Calculations on monoclinic HfZr5N5 (space group C2/m, monoclinic) with r2SCAN meta-GGA yield a net magnetic moment of 0.00 μB/atom.

Calculations on rhombohedral Mo2AsTe4 (space group R-3m, rhombohedral) with HSE06 hybrid DFT yield a theoretical least direct gap of 1.40 eV.

Calculations on monoclinic AgInAl4Te8 (space group C2, monoclinic) with HSE06 hybrid DFT yield a theoretical band gap of 1.23 eV.

Calculations on Ga9As8N (space group P1) with HSE06 with spin-orbit coupling where it matters, over all directions yield a mean electron effective mass of 0.08 m_e.

Calculations on rhombohedral KCr7O12 (space group R-3, rhombohedral) with r2SCAN meta-GGA (remark: the magnetic order is undecided) yield a net magnetic moment of 0.95 μB/atom.

Calculations on the (0 0 1) face of triclinic Cs2Rb2Te3S3 (space group P1, triclinic) with r2SCAN+rVV10 yield a surface energy of 0.25 J/m2.

Calculations on CaTl2 (space group P63/mmc) with r2SCAN meta-GGA yield a formation energy of -0.37 eV/atom.

With r2SCAN meta-GGA, we obtain for Ti7Ge2N10 (space group P-3m1) a volume of 10.2 Å³/atom.

With DFT (PBEsol), we obtain for hexagonal VCoB (space group P-62m, hexagonal) a formation energy of -0.60 eV/atom.

With r2SCAN+D4, we obtain for trigonal Pt3Te4 (space group P-3m1, trigonal) a bulk modulus of 80 GPa.

Calculations on orthorhombic Au3Hg (space group Pmma, orthorhombic) with r2SCAN meta-GGA yield a net magnetic moment of 0.00 μB/atom.

Calculations on tetragonal HgGaAlSiAs4 (space group P-421m, tetragonal) with r2SCAN+rVV10 yield a lattice thermal conductivity along a at 300 K by the Boltzmann equation in r2SCAN of 6.84 W/(m K), a lattice thermal conductivity along b at 300 K by the Boltzmann equation in r2SCAN of 6.84 W/(m K), a lattice thermal conductivity along c at 300 K by the Boltzmann equation in r2SCAN of 5.26 W/(m K), a free path beyond which half of the heat is carried at 300 K by the Boltzmann equation in r2SCAN of 81.6 nm, a mean lattice thermal conductivity with one isotope of each element at 300 K by the Boltzmann equation in r2SCAN of 6.36 W/(m K) and a share of the heat-carrying phonons' scattering that is by four-phonon collisions at 300 K by the Boltzmann equation in r2SCAN of 17.2 %.

With r2SCAN+rVV10, we obtain for rhombohedral Sr3Sn4S5 (space group R-3m, rhombohedral) a bulk modulus of 46 GPa.

With HSE06 hybrid DFT, we obtain for trigonal Mg5Zn2Se7 (space group P3m1, trigonal) a theoretical band gap of 0.85 eV.

Calculations on Ti6Fe7 (space group I4/mmm) with r2SCAN meta-GGA (remark: the magnetic order is undecided) yield a largest atomic moment of 2.48 μB, a magnetisation of 0.26 T, a size of the spin polarisation at Fermi level of 12 % and a lead of parallel spins over the best other order of 0.5 meV per magnetic atom.

Calculations on monoclinic Cr(SO4)F (space group C2/c, monoclinic) with HSE06 hybrid DFT yield a volume of 11.7 Å³/atom.